| compound | symmetry | case | method | remark | result |
|---|---|---|---|---|---|
| ZrGeO₄ (zirconium orthogermanate) | Cmmm, orthorhombic | +2% uniaxial strain along [100] | GGA-PBEsol | doubtful | εs 24.9 |
| chromium vanadium oxide (CrVO₃) | R3c, rhombohedral | -0.5% biaxial strain in the (0001) plane | GGA-PBEsol | - | average volume per atom 9.3 Å³ per atom |
| LiInSeTe | I2₁2₁2₁, orthorhombic | -0.75% biaxial strain in the (001) plane | GGA-PBE | - | lattice constant a 6.141 Å; lattice parameter b 6.330 Å; cell length c 12.41 Å; mass density 4.521 g/cm3; nearest-neighbor distance averaged over all atoms 2.645 Å; shortest Li nearest-neighbour distance 2.580 Å |
| Co₇GeSi | P3m1, trigonal | - | GGA-PBEsol | - | magnetic moment per atom 0.98 μB per atom |
| Na3AsS4 | P-43m | on the lattice of Na3TaS4 | WC | - | calculated minimum direct energy gap 2.903 eV |
| Cr3MnGaSn | P4mm | on the lattice of Cr3MnGaAl | GGA-PBEsol | - | nearest-neighbor distance averaged over all atoms 2.423 Å; average distance from the Sn site to its 14 nearest neighbors 2.749 Å |
| Ga₅AsSb₄ | P4/mmm, tetragonal | - | DFT-LDA | doubtful | electronic DOS in a window of about ±0.2 eV centered on the Fermi energy 0.453 states/eV per atom |
| Hf4SSe7 | Cm | +1.2% biaxial strain in the (100) plane | PBE+D3(BJ) | - | average volume per atom 24.3 Å³ per atom |